Crystal & Space group & Theory & r2SCAN high-frequency relative permittivity \\
\hline
trigonal ordered Mg$_{0.2}$Zn$_{0.8}$Te & P3m1, no. 156 & r²SCAN & 7.08 \\
rhombohedral ZnGaAsS & R3m, no. 160 & r²SCAN & 8.02 \\
orthorhombic Zn$_{3}$V$_{2}$O$_{8}$ & Cmce, no. 64 & r²SCAN & 4.59 \\
orthorhombic TiSn$_{3}$O$_{8}$ & Immm, no. 71 & r²SCAN & 4.63 \\
Tl4GeS4 & Cc & r²SCAN & 7.70 \\
benjaminite Ag$_{3}$Bi$_{7}$S$_{12}$ & - & r²SCAN & 13.77 \\
trigonal SrMg$_{2}$Sb$_{2}$ & P$\bar{3}$m1, no. 164 & r²SCAN & 8.49 \\
rhombohedral YAlCO & R$\bar{3}$m, no. 166 & r²SCAN & 6.30 \\
monoclinic BaWN$_{3}$ & C2/m, no. 12 & r²SCAN & 7.85 \\
trigonal CdGeTeO$_{6}$ & P312, no. 149 & r²SCAN & 3.76 \\
trigonal AlSiTe$_{3}$ & P$\bar{3}$1m, no. 162 & r²SCAN & 10.10 \\
Cd4SeS3 & P-43m & r²SCAN & 5.74 \\